DFT results

At the r2SCAN+U+rVV10 level, orthorhombic YMnO3 [Pnma] shows a density of 5.65 g/cm³ and an energy above competing phases of -50 meV/atom. Measurements on YMnO3 (hexagonal, P63cm) find a density of 5.14 g/cm³ (single crystal). At the DD-r2SCANH with spin-orbit coupling level, CaHgO2 [R-3m] shows an excess of the least direct gap over the band gap by DD-r2SCANH of 0.45 eV. At the r2SCAN meta-GGA level, Ba3SrCuO5 [Imm2] shows a density of 5.93 g/cm³, an energy above competing phases of 22 meV/atom and a cohesive energy of 5.04 eV/atom. At the HSE06 hybrid DFT level, Bi3GaO6 [R3] shows a calculated least direct gap of 3.14 eV. According to r2SCANh, CdHfTeO6 [P321] has a calculated band gap of 4.3 eV. According to r2SCAN+rVV10, Sr3Fe2O5(OH)2·2H2O [C2] has a density of 4.05 g/cm³, an energy above competing phases of 39 meV/atom and a cohesive energy of 4.67 eV/atom. At the GGA-PBEsol level, La13Rh4Sb9Te4 [R3] shows a net magnetic moment of 0.0 μB per atom. At the r2SCAN meta-GGA level, BiZn2O2(PO4) [Pnma] shows a volume of 12 Å³ per atom. At the HSE06 hybrid DFT level, Sr2LuPaO6 [P21/c] shows a calculated band gap of 5.2 eV. At the r2SCAN meta-GGA level, LiFe4HfN5 [Cm] shows a calculated band gap of 0.1 eV. According to r2SCAN+D4, (Cl2O)(Cl2)2·H2O [P21] has a volume of 20 Å³ per atom. According to r2SCAN+rVV10, La3Pt3Bi4 [I-43d] has a volume of 26 Å³ per atom. At the r2SCAN meta-GGA level, CaIr4Ga4 [Imm2] shows a volume of 17 Å³ per atom. According to GGA-PBE, LiFe2P2 [I4/mmm] has a density of 4.70 g/cm³, an energy above competing phases of 30 meV/atom, a cohesive energy of 4.30 eV/atom and a states at Fermi level of 0.77 per eV per atom. According to r2SCAN meta-GGA, NaNi2FeO6 [P-1] has a volume of 11 Å³ per atom. According to r2SCAN+rVV10, KPdF4 [C2/c] has a formation energy of -2.1 eV per atom.